{"compound": "Hf5Sn3C", "space_group": "P63/mcm", "system": "(21-30) surface", "method": "r2SCAN meta-GGA", "surface formation energy [J/m²]": 1.53}
{"compound": "Pb9(ClO4)2F16", "space_group": "R-3", "system": "(0001) surface", "method": "r2SCAN+rVV10", "surface formation energy [J/m²]": 0.28}
{"compound": "Sc2V4O9", "space_group": "P-3c1, trigonal", "system": "(01-12) surface", "method": "r2SCAN meta-GGA", "surface formation energy [J/m²]": 1.27}
{"compound": "ThPtGa", "space_group": "P-62m", "system": "(11-21) surface", "method": "r2SCAN meta-GGA", "surface formation energy [J/m²]": 1.34}
{"compound": "Ca2HoTaO6", "space_group": "P21/c", "system": "(11-3) surface", "method": "r2SCAN meta-GGA", "surface formation energy [J/m²]": 1.34}
{"compound": "BaGaGe", "space_group": "P6_3/mmc, hexagonal", "system": "(11-20) surface", "method": "r2SCAN+rVV10", "surface formation energy [J/m²]": 0.83}
{"compound": "Ag2GaBS4", "space_group": "I-4, tetragonal", "system": "(102) surface", "method": "r2SCAN meta-GGA", "surface formation energy [J/m²]": 0.42}
{"compound": "Th2Au3Al4Si2", "space_group": "Cmmm", "system": "(101) surface", "method": "r2SCAN meta-GGA", "surface formation energy [J/m²]": 1.54}
{"compound": "ThCo2Ge2", "space_group": "I4/mmm, tetragonal", "system": "(001) surface", "method": "r2SCAN meta-GGA", "surface formation energy [J/m²]": 1.49}
{"compound": "HgZn2Se3", "space_group": "Imm2, orthorhombic", "system": "(100) surface", "method": "r2SCAN+rVV10", "surface formation energy [J/m²]": 0.44}
{"compound": "ZnTiN2", "space_group": "Pna21", "system": "(210) surface", "method": "r2SCAN meta-GGA", "remark": "may be polar", "surface formation energy [J/m²]": 1.86}
{"compound": "Ga2TeSe2", "space_group": "Cc, monoclinic", "system": "(110) surface", "method": "r2SCAN meta-GGA", "remark": "may be polar", "surface formation energy [J/m²]": 0.42}
{"compound": "Cs2SiS3", "space_group": "C2/m, monoclinic", "system": "(20-1) surface", "method": "r2SCAN+rVV10", "surface formation energy [J/m²]": 0.26}
{"compound": "Na3Ag3Ga8", "space_group": "Immm, orthorhombic", "system": "(100) surface", "method": "r2SCAN meta-GGA", "surface formation energy [J/m²]": 0.75}
{"compound": "Ti4MoRe5", "space_group": "P4/mmm, tetragonal", "system": "(215) surface", "method": "r2SCAN meta-GGA", "surface formation energy [J/m²]": 3.28}
{"compound": "La2O2Te", "space_group": "I4/mmm", "system": "(105) surface", "method": "r2SCAN+rVV10", "surface formation energy [J/m²]": 0.93}
{"compound": "YNi5B2", "space_group": "Immm, orthorhombic", "system": "(130) surface, nonmagnetic calculation", "method": "r2SCAN meta-GGA", "surface formation energy [J/m²]": 2.15}
{"compound": "Sr3Rh(CN)3", "space_group": "P6_3/m, hexagonal", "system": "(0001) surface", "method": "r2SCAN meta-GGA", "surface formation energy [J/m²]": 0.67}
{"compound": "Rh4Pd5", "space_group": "I4/mmm, tetragonal", "system": "(110) surface", "method": "r2SCAN meta-GGA", "surface formation energy [J/m²]": 1.97}
{"compound": "Ho4RhIn", "space_group": "F-43m, cubic", "system": "(331) surface", "method": "r2SCAN meta-GGA", "surface formation energy [J/m²]": 1.24}
{"compound": "wolframite-type ScNbO4", "space_group": "P2/c", "system": "(010) surface", "method": "r2SCAN meta-GGA", "surface formation energy [J/m²]": 0.96}
{"compound": "LaPoF", "space_group": "P63/mmc", "system": "(10-13) surface", "method": "r2SCAN meta-GGA", "surface formation energy [J/m²]": 0.57}
{"compound": "Nb2Fe3Al", "space_group": "P63/mmc", "system": "(10-12) surface", "method": "r2SCAN meta-GGA", "surface formation energy [J/m²]": 2.68}
{"compound": "Nb4ZnSi", "space_group": "P4/mcc, tetragonal", "system": "(111) surface", "method": "r2SCAN meta-GGA", "surface formation energy [J/m²]": 2.48}